First-principles data

At the WC level, a (0001)-oriented film of Zn (zinc) (roughly 7 angstroms thick) shows an electronic density of states near the Fermi level (within about 0.2 eV) of 0.202 states/eV per atom. At the PBEsol level, a (001)-oriented film of Sr₂PdO₃ (~13 Å thick, outermost Sr replaced by Ca) shows an average nearest-neighbor distance of 2.142 angstrom, a vertical height h between the lowest and highest atoms of 10.35 angstrom and a first-neighbor distance from a substitutional site to the film's host atoms of 2.357 angstrom.